Computed values

Q: What does r2SCAN give for KTO (KTaO₃) (space group Pm3̄m) (cubic perovskite, [111] uniaxial-stress tensile loading, transverse and shear stresses relaxed) (remark: run without spin, though a magnetic state lies lower at the highest stress)?
A: The length of the most stretched K–O bond at 0% tensile strain is 2.822 Å.